First-principles data

When Ca5Pd2Pb [I4/mcm] is calculated with r²SCAN, the volume is 28.4 Å³ per atom.

We ran r2SCAN+D4 on ordered HfNI0.5Cl0.5 [Pmmn] and found that its volumetric mass density is 6.96 g cm⁻³.